Simulation summary

1. amorphous In-Ga-Zn-O (In:Ga:Zn = 1:3:6), nearest metal to an H on metal at an O vacancy holding one H (charge -1; with two electrons trapped on metals): HSE06 ΔSCF on r2SCAN geometries (remark: not checked against measurements; a learned potential made the glass; without the cell's charged background, about 0.2 eV higher per unit of positive charge; some sites may ionize in a larger cell; some sites include a lasting rearrangement of the glass; most sites are probably less stable than at charge +1) mean shift in Zn 2p core-electron binding energy (ΔCEBE) across 4 sites where the atom is zinc, measured from that element's average in the defect-free film -0.12 eV, min. ΔBE(Zn 2p) (4 Zn sites, vs. mean Zn BE of the defect-free film) -0.36 eV, Zn 2p binding energy minus its mean over Zn atoms in the defect-free film, highest of 4 sites where the atom in question is Zn -0.02 eV